DFT results

Formula, Case, Theory, Remark, Result
clean Si(100)-p(2×2) with buckled dimers, "C atom (in C2F3O2; bonded to 3 F and C) of reacted CF3COOH (split into C2F3O2 (on Si) and H (on Si)), θ = 0.85 nm⁻²", HSE06 ΔSCF on r2SCAN+rVV10 geometries, "not checked against measurements; other products may be lower; less sure, as electrons probably drifted into a level that the hole pulls down", core-level C 1s binding-energy shift (relative to C bonded to 3 F and C in gaseous CF3COOH) -2.63 eV
a-SiO₂ (4.1 Si-CH₃/nm²), "C atom (in a molecule with no bond to the surface; bonded to H and 2 C; one of 5 alike) of intact adsorbed benzaldehyde, θ = 0.69 nm⁻²", r2SCAN ΔSCF on r2SCAN+rVV10 geometries, "not checked against measurements; one small patch, and a learned potential made the glass; at best metastable, as a reacted form is lower", "core-level C 1s binding-energy shift (relative to C bonded to H and 2 C in gaseous benzaldehyde, 1.38 and 1.40 Å from its heavy neighbours) -0.96 eV; initial-state part of the C 1s shift (relative to C bonded to H and 2 C in gaseous benzaldehyde, 1.38 and 1.40 Å from its heavy neighbours) -0.12 eV; final-state (screening) part of the C 1s shift (relative to C bonded to H and 2 C in gaseous benzaldehyde, 1.38 and 1.40 Å from its heavy neighbours) -0.84 eV"
"(2×2)-O/Ru(0001) (0.25 ML, hcp hollow)", "C atom (bonded to 2 H, and to 3 Ru of the surface) of intact adsorbed CH2, θ = 0.99 nm⁻²", PBEsol ΔSCF on r2SCAN+rVV10 geometries, not checked against measurements, "core-level C 1s binding-energy shift (relative to C bonded to 4 H in gaseous CH4, after adding the adsorbate-free surface's work function) -1.83 eV"
bare β-Si₃N₄ (0001) surface, "C atom (in C2H5O; bonded to 3 H and C) of reacted EtOH (split into C2H5O (on Si) and H (on N)), θ = 0.67 nm⁻²", r2SCAN ΔSCF on r2SCAN+rVV10 geometries, "not checked against measurements; the surface is metastable, as it has a lower form; other products may be lower", core-level C 1s binding-energy shift (relative to C bonded to 3 H and C in gaseous EtOH) -0.78 eV; initial-state part of the C 1s shift (relative to C bonded to 3 H and C in gaseous EtOH) 0.25 eV; final-state (screening) part of the C 1s shift (relative to C bonded to 3 H and C in gaseous EtOH) -1.03 eV
adsorbate-free W(110), "C atom (bonded to 3 H and C, and to W of the surface; one of 2 alike) of intact adsorbed acetylacetone (enol), θ = 0.88 nm⁻²", r2SCAN ΔSCF on r2SCAN+rVV10 geometries, not checked against measurements, "core-level C 1s binding-energy shift (relative to C bonded to 3 H and C in gaseous Hacac, 1.50 Å from its heavy neighbour, after adding the adsorbate-free surface's work function) -1.00 eV; initial-state part of the C 1s shift (relative to C bonded to 3 H and C in gaseous Hacac, 1.50 Å from its heavy neighbour, after adding the adsorbate-free surface's work function) 1.81 eV; final-state (screening) part of the C 1s shift (relative to C bonded to 3 H and C in gaseous Hacac, 1.50 Å from its heavy neighbour, after adding the adsorbate-free surface's work function) -2.81 eV"
adsorbate-free Mo(110), "C atom (bonded to 3 F and C; C-F 1.33 to 1.38 Å, C-C 1.50 Å) of intact adsorbed hexafluoroacetylacetone (enol), θ = 0.89 nm⁻²", PBEsol ΔSCF on r2SCAN+rVV10 geometries, not checked against measurements, "core-level C 1s binding-energy shift (relative to C bonded to 3 F and C in gaseous Hhfac, 1.34, 1.34, 1.34 and 1.52 Å from its heavy neighbours, after adding the adsorbate-free surface's work function) -2.49 eV"
amorphous InGaZnO4 with 6.9 OH per nm², "C atom (in C2H6Si; bonded to 3 H and Si; C-Si 1.88 Å) of the adsorbed product of the step O-H* + O-SiMe2(NMe2)* → (O)2SiMe2* + HNMe2 (earlier: SiMe2(NMe2)2 binds at O-H and loses NMe2 as HNMe2), coverage 0.86 per nm²", PBEsol ΔSCF on r2SCAN+rVV10 geometries, "not checked against measurements; one small patch, and a learned potential made the glass; the surface is metastable, as it has a lower form; the product may have lower forms", core-level C 1s binding-energy shift (relative to C bonded to 3 H and Si in gaseous SiMe2(NMe2)2) -0.89 eV
(1̄11)-oriented monoclinic HfO₂ after surface hydroxylation (2.3 × 10¹⁴ terminal and 2.3 × 10¹⁴ bridging OH groups/cm²), "C atom (bonded to 3 H and C) of intact adsorbed acetic acid, θ = 0.76 nm⁻²", HSE06 ΔSCF on r2SCAN+rVV10 geometries, "not checked against measurements; at best metastable, as a reacted form is lower", core-level C 1s binding-energy shift (relative to C bonded to 3 H and C in gaseous AcOH) -0.78 eV
bare α-Al2O3(0001), "C atom (bonded to 2 O and C, and to O of the surface) of intact adsorbed CF3COOH, coverage 0.73 per nm²", PBEsol ΔSCF on r2SCAN+rVV10 geometries, "not checked against measurements; at best metastable, as a reacted form is lower; a bond of the surface opens", core-level C 1s binding-energy shift (relative to C bonded to 2 O and C in gaseous CF3COOH) -1.58 eV
sinoite (Si₂N₂O), "C_N–P_Si pair, charge 0, atom: C with 1 P at 1.65 Å and 2 Si at 1.78 Å, part of the defect", HSE06 ΔSCF on r2SCAN geometries, such values missed their lab check, core-level C 1s binding-energy shift (relative to C on N's site at charge -1) 1.76 eV
SiO₂ on (112̄0) 4H-SiC, C atom (bonded to 4 Si at 1.83 to 2.10 Å; 1.3 Å from the defect's centre; 0.7 Å into the 4H-SiC from the interface) at an O vacancy (charge 0; 0.6 Å into the amorphous SiO2 from the interface) in a stack, HSE06 ΔSCF, atoms' shifts narrowly missed their lab check; one small model of the interface, core-level C 1s binding-energy shift (relative to the mean line inside the 4H-SiC without the defect) 0.05 eV
hydrogen-passivated Si₀.₅Ge₀.₅(100)-2×1 surface (one H on each dimer atom), "C atom (in C5H11O2; bonded to 4 C) of reacted tBuCOOH (turned into C5H11O2 (with H from the slab, on Si)), θ = 0.82 nm⁻²", HSE06 ΔSCF on r2SCAN+rVV10 geometries, not checked against measurements; one random arrangement of the alloy; other products may be lower, core-level C 1s binding-energy shift (relative to C bonded to 4 C in gaseous tBuCOOH) -1.41 eV
hydroxylated m-ZrO₂(1̄11) slab with 4.5 bridge-bonded OH per nm² of surface, "C atom (in C12H33HfN4; bonded to 3 H and C; one of 4 alike) of reacted Hf(NEtMe)4 (turned into C12H33HfN4 (with H from the slab, on O and Zr)), θ = 0.75 nm⁻²", r2SCAN ΔSCF on r2SCAN+rVV10 geometries, not checked against measurements; other products may be lower, core-level C 1s binding-energy shift (relative to C bonded to 3 H and C in gaseous Hf(NEtMe)4) -0.84 eV; initial-state part of the C 1s shift (relative to C bonded to 3 H and C in gaseous Hf(NEtMe)4) 0.48 eV; final-state (screening) part of the C 1s shift (relative to C bonded to 3 H and C in gaseous Hf(NEtMe)4) -1.32 eV
(2×2)-O_fcc/Ir(111) at θ_O = 0.25, "C atom (in CH3; bonded to 3 H, and to Ir of the surface; one of 2 alike) of reacted InMe3 (split into CH3In (on Ir) and 2 × CH3 (on Ir)), θ = 0.98 nm⁻²", PBEsol ΔSCF on r2SCAN+rVV10 geometries, not checked against measurements; other products may be lower, "core-level C 1s binding-energy shift (relative to C bonded to 3 H and In in gaseous InMe3, after adding the adsorbate-free surface's work function) -0.80 eV"
clean RuAl(110), "C atom (bonded to H, O and 2 C) of intact adsorbed iPrOH, θ = 1.00 nm⁻²", RPBE ΔSCF on r2SCAN+rVV10 geometries, not checked against measurements, "core-level C 1s binding-energy shift (relative to C bonded to H, O and 2 C in gaseous iPrOH, after adding the adsorbate-free surface's work function) -0.85 eV"
clean TiN(100), "C atom (bonded to 2 H, N and C; one of 3 alike) of intact adsorbed NEt3, θ = 0.86 nm⁻²", r2SCAN ΔSCF on r2SCAN+rVV10 geometries, not checked against measurements; the hole is probably overscreened in this small cell, "core-level C 1s binding-energy shift (relative to C bonded to 2 H, N and C in gaseous NEt3, after adding the adsorbate-free surface's work function) -1.12 eV; final-state (screening) part of the C 1s shift (relative to C bonded to 2 H, N and C in gaseous NEt3, after adding the adsorbate-free surface's work function) -1.88 eV"